Simulation summary

| Crystal | Symmetry | System | Method | Lattice constant a [Å] | Lattice constant b [Å] | Lattice constant c [Å] | Density [g/cm³] | Mean distance to the nearest neighbour [Å] | Shortest distance from Mo to its first shell of neighbours [Å] |
|---|---|---|---|---|---|---|---|---|---|
| orthorhombic MoPtGa | Cmmm, #65 | uniaxial strain ε = -1% along [100] | r2SCAN | 3.838 | 11.79 | 4.041 | 13.10 | 2.606 | 2.511 |